Computed values

| Formula | Symmetry | Case | Functional | Remark | Result |
|---|---|---|---|---|---|
| alpha-quartz SiO2 | P3221 | P on Si's site next to a vacancy of O, net spin 1 μB at charge +2 and 0 μB at charge +1, in a metastable form at charge +1 | HISS | such barriers missed their lab check, and real ones can be far lower | Marcus electron-capture barrier, q = +2 2.47 eV; height of the crossing point above the initial-state minimum in the configuration coordinate diagram, hole capture at q = +1 0.09 eV; Marcus barrier for hole capture in charge state +1 0.05 eV |
| amorphous form of InGaZnO₄ | - | O vacancy (charge +1; the missing O was bonded to 2 In and 1 Ga; nearest metals In at 2.1 Å, In at 2.2 Å, Ga at 3.0 Å, In at 3.2 Å and Ga at 3.5 Å) | r²SCAN | not checked against measurements; a learned potential made the glass; it may ionize in a larger cell; this form is never the stable one in HSE06 | square root of the second central moment of the full EPR spectrum due to In, Ga and H hyperfine interactions 472.1 mT; standard deviation of the complete electron paramagnetic resonance line shape from hyperfine coupling to all indium, gallium and hydrogen nuclei but the single largest contributor 54.8 mT; spin participation ratio (as a fraction of a cell of about 170 atoms) 0.043 |
| adsorbate-free W (110) facet | - | surface W atom (bonded to 10 W, and to Cl of the adsorbate; level with the adsorbate-free surface's top heavy atom; one of 4 alike) beside reacted SiH2Cl2 (split into SiH2 (on W) and 2 × Cl (on W)), surface coverage 0.88 nm⁻² | r2SCAN ΔSCF on r2SCAN+rVV10 geometries | its lab check passed, but had no case like this; other products may be lower | W 4f7/2 core-level binding energy relative to E_F (calibrated against one experimental peak) 31.28 eV; W 4f7/2 core-level shift with respect to the substrate line -0.11 eV; W 4f7/2 initial-state shift vs. the substrate line 0.05 eV; screening component of the substrate-referenced tungsten 4f7/2 binding-energy shift -0.16 eV |
| gas-phase reaction Zr(vinyl)4 → ZrH(vinyl)3 + C2H2 | - | - | transition-state theory on CCSD(T)//ωB97M-V | not checked against measurements; the saddle lies below the separated products | log10 of the high-pressure-limit rate constant in s⁻¹ at 200 °C -4.7; log10 of the high-pressure-limit rate constant in s⁻¹ at 300 °C -1.5; log10 of the high-pressure-limit rate constant in s⁻¹ at 400 °C 0.7 |
| gaseous NbMe4 | - | name: tetramethylniobium | ωB97M-V//ωB97X-D3(BJ) | - | contribution of niobium 4d atomic orbitals to the molecular orbital holding the excess electron in the relaxed anion 89 %; contribution of hydrogen 1s atomic orbitals to the molecular orbital holding the excess electron in the relaxed anion 8 %; root-mean-square (RMS) radius of the orbital occupied by the extra electron in the geometry-optimized anion 1.4 angstrom |
| SiH₂Cl₂ adsorbate on the clean (0001) surface of cobalt | - | coverage 1.19 per nm², reacted: split into SiCl2 (on Co) and 2 × H (on Co), 2 Si-H bonds opened | r2SCAN+rVV10 | - | d_min(Si_ads-Co_surf) 2.20 angstrom; d_min(H_ads-Co_surf) 1.65 angstrom |
| gas-phase protolysis CoCp(CO)2 + HI → CoI(CO)2 + CpH | - | - | PW6B95-D3(BJ)//ωB97X-D3(BJ) | the same calculation in ωB97M-V missed its lab check on activation energies | activation enthalpy ΔH‡ at 298 K for the singlet pathway from isolated reactants 84.6 kJ/mol |
| beta-Si₃N₄ | - | carbon substituting for nitrogen, 1 × 10²⁰ cm⁻³ uncharged defects at 2c N sites (on the C_3 axis), each with 1 unpaired electron, orientation-averaged | PBEsol (partly with r2SCAN force constants) + T-matrix and Boltzmann transport | the same calculation in r2SCAN missed its lab check; leaves out scattering by the defect's spin or reorientation; this method makes the pure crystal's conductivity far too high | κ_ph at T = 200 K 236 W/m·K; κ_ph at T = 400 K 98.7 W/m·K; κ_ph at T = 600 K 61.2 W/m·K |
| isolated slab with 6 metal-atom layers built from bulk antipolar Pbca ZrO₂ in the (010) orientation | - | orientation referred to a 10.1 Å × 5.3 Å × 5.1 Å cell, in-plane strain ε_xx = ε_yy = +1.5%, uncovered faces | r2SCAN+rVV10 | not checked against measurements; the k-mesh can miss a band edge | average bulk-based EA of the two surfaces 4.54 eV |
| reconstructed clean β-Ga₂O₃(010) surface after adsorption of 7.3 HCl molecules per nm² | - | removal of one surface atom as H2O(g), 1.37 nm^2 surface supercell | RPBE//r2SCAN+rVV10 | not checked against measurements; a rebuilt layer, which a real surface needn't reach; an upper bound | lowest-energy removal cost among the sites examined, any ligands taken off the surface 0.95 eV |
| the gas-phase dissociation GaH(NMe3)⁺ → Ga(NMe3)⁺ + H | - | - | ωB97M-V//ωB97X-D3(BJ) | not checked against measurements | dissociation energy (T = 0 K) 0.88 eV |
| cubic AlP | - | zirconium substituting for aluminum, +1 charge state, 1 × 10²⁰ defects per cm³, excluding phonon scattering by free carriers | r2SCAN + T-matrix and Boltzmann transport | this method missed its lab check on dopants that give free carriers; the defect's scattering is probably a little low | κ_ph at T = 200 K 59.7 W/m·K; κ_ph at T = 400 K 35.0 W/m·K; κ_ph at T = 600 K 25.2 W/m·K |
| monoclinic (P21/c) ZrO2 with Y on 12.5% of the cation sites and compensating vacancies on 3.12% of the O sites, with the dopants clustered on neighbouring sites | - | unstrained Zr₂₈Y₄O₆₂ supercell | HSE06 on r2SCAN+rVV10 geometries | not checked against measurements; the polar phase is strongly distorted | relative energy (polar Pca2_1 phase = 0) -45.7 meV per formula unit |
| m-phase ZrO₂(010) film between TiN(001) contacts with 5.5 added oxygen atoms per square nanometer | - | Zr atom (bonded to 8 O at 2.00 to 2.63 Å; bonded to the added O; 3.4 Å into the monoclinic ZrO2(010) from the electrode's outer plane) at interstitial O (1.8 Å into the monoclinic ZrO2(010) from the electrode's outer plane) in a stack | PBEsol ΔSCF on r2SCAN geometries | atoms' shifts narrowly missed their lab check; one small model of the interface; includes a wider rearrangement of the stack; the shift's zero is unsure by a few tenths of an eV | Zr 3d binding energy shift referenced to the average in defect-free monoclinic ZrO₂(010) at 3–5.5 Å from the metal -0.10 eV; initial-state contribution to the Zr 3d core-level shift relative to the average line 3 to 5.5 Å from the metal in defect-free monoclinic ZrO₂(010) -0.11 eV; final-state part of the Zr 3d CLS vs. the mean line in pristine m-ZrO₂(010) at 3–5.5 Å from the metal 0.01 eV |
| rutile TiO₂ | - | iron substituting for titanium, charge +1, spin 3/2, about C2v symmetry, nucleus: O with 3 Ti at 1.92 to 2.03 Å, 3.54 Å from the atom with the most spin, mean of 2 alike | HSE06 | this charge is never the stable one; the ground state is unsure | smallest-magnitude principal value of the ¹⁷O hyperfine tensor 0.22 MHz; ¹⁷O A-tensor eigenvalue of intermediate magnitude 0.23 MHz; principal component of A(¹⁷O) with the largest absolute value -0.92 MHz; core-polarization contribution to the ¹⁷O isotropic hyperfine coupling constant 0.16 MHz |
| initially clean Ru(101̄0) after adsorption of 17.4 O atoms per nm² | - | 0.92 nm^2 surface supercell | r2SCAN+rVV10 | a rebuilt layer, which a real surface needn't reach; from a provisional projection; r2SCAN+rVV10's magnetism here may be an artefact | average ICOHP per intact Ru–Ru back bond before the surface is modified, for a lifted surface Ru that goes on to bind 4 added O -1.76 eV; mean ICOHP of the surviving back bonds to ruthenium after modification, for a lifted surface ruthenium atom bonded to 4 of the added oxygen atoms -1.45 eV |